Calculated properties

DFT (r2SCAN) run on orthorhombic Ti₃RuCN₃ (Pmm2) finished: D(E) averaged from about 0.2 eV below to about 0.2 eV above EF = 0.288 states/eV per atom
hybrid DFT (HSE06) run on tetragonal MgHfCu₂ (P4/mmm) finished: D(E) averaged from about 0.2 eV below to about 0.2 eV above EF = 0.546 states/eV per atom, Fermi velocity averaged over the Fermi surface = 5.205 10⁵ m/s
HISS run on BaMgAg2Ga (Imm2) (remark: doubtful: it relaxed to a cell whose proportions differ from the given one's by over 8%) finished: D(E) averaged from about 0.2 eV below to about 0.2 eV above EF = 0.463 states/eV per atom
DFT (PBEsol) run on In5NAs3Sb (R3m) finished: D(E) averaged from about 0.2 eV below to about 0.2 eV above EF = 0.099 states/eV per atom, arithmetic mean of the Voigt and Reuss shear moduli = 20.99 GPa, E_Hill = 56.07 GPa, stiffness matrix element C11 = 82.65 GPa, stiffness matrix element C12 = 44.04 GPa, stiffness matrix element C13 = 37.56 GPa
optB88-vdW run on tetragonal Hf₂Ge (I4/mcm), ε = +4.5% along [100], all other strain components zero (remark: doubtful) finished: D(E) averaged from about 0.2 eV below to about 0.2 eV above EF = 0.373 states/eV per atom
DFT-LDA run on tetragonal Al₅N₄As (I-4m2) finished: D(E) averaged from about 0.2 eV below to about 0.2 eV above EF = 0.127 states/eV per atom
mBEEF run on tetragonal AgNi₂Ga (P4/mmm) finished: D(E) averaged from about 0.2 eV below to about 0.2 eV above EF = 0.351 states/eV per atom
LAK run on trigonal Ga₂AlN₂P (P3m1), -2% (11-20) biaxial strain finished: D(E) averaged from about 0.2 eV below to about 0.2 eV above EF = 0.034 states/eV per atom
DFT (PBEsol) run on rhombohedral AgAlF₆ (R-3) (remark: doubtful: a missing or small moment may come from starting with too little spin, or none) finished: D(E) averaged from about 0.2 eV below to about 0.2 eV above EF = 1.314 states/eV per atom
rVV10 run on rhombohedral titanium(IV) selenide (TiSe₂) (R-3m) finished: D(E) averaged from about 0.2 eV below to about 0.2 eV above EF = 0.311 states/eV per atom, Fermi velocity averaged over the Fermi surface = 3.571 10⁵ m/s
DFT (r2SCAN) run on cubic Mo₃Ni (Pm-3n), fixed Ta₃Ni cell finished: D(E) averaged from about 0.2 eV below to about 0.2 eV above EF = 1.316 states/eV per atom, maximum spin magnetic moment on a single atom = 0.000 μ_B
DFT (r2SCAN) run on TaNb2Au6 (R-3m), at 8 GPa finished: D(E) averaged from about 0.2 eV below to about 0.2 eV above EF = 0.263 states/eV per atom
hybrid DFT (HSE06) run on L1₂-ordered Pt₃Ag, ε_[001] = +0.8%, uniaxial (remark: doubtful) finished: D(E) averaged from about 0.2 eV below to about 0.2 eV above EF = 0.642 states/eV per atom
DFT (PBEsol) run on orthorhombic Zr₃SiSe (Cmcm), +1.6% (001) biaxial strain finished: D(E) averaged from about 0.2 eV below to about 0.2 eV above EF = 0.653 states/eV per atom, E_strain = 5.264 meV/atom, mean in-plane normal stress in the tension-positive convention = 2.404 GPa
DFT-LDA run on rhombohedral Ti₂HfMo₂ (R-3m), fixed Ti₂TaMo₂ cell finished: D(E) averaged from about 0.2 eV below to about 0.2 eV above EF = 1.234 states/eV per atom
DFT-LDA run on anti-NiAs-type niobium mononitride finished: D(E) averaged from about 0.2 eV below to about 0.2 eV above EF = 0.201 states/eV per atom, Fermi velocity averaged over the Fermi surface = 4.866 10⁵ m/s